Simulation summary

La2MnSn4 [Cmmm]
functional: DFT (PBE)
length of lattice vector a: 4.850 angstrom
cell length b: 33.09 angstrom
lattice parameter c: 4.688 angstrom

Al1 B1 N2 [Amm2, no. 38]
functional: PBE+D3(BJ)
length of lattice vector a: 6.743 angstrom
cell length b: 2.759 angstrom
lattice parameter c: 14.99 angstrom
ρ_calc: 2.350 g/cm³
mean nearest-neighbor separation: 1.560 angstrom

Ni1 Pt1 Si1 [F-43m, no. 216]
functional: DFT (PBE)
length of lattice vector a: 5.614 angstrom
ρ_calc: 10.58 g/cm³
mean nearest-neighbor separation: 2.431 angstrom

Sn3Ge3As8 [R-3m], at 0.5 GPa
functional: r2SCAN meta-GGA
length of lattice vector a: 7.933 angstrom
lattice parameter c: 18.76 angstrom
ρ_calc: 5.715 g/cm³
mean nearest-neighbor separation: 2.561 angstrom
shortest Ge–neighbor distance in the first coordination shell: 2.471 angstrom
distance from Ge to its farthest first-shell neighbor: 2.625 angstrom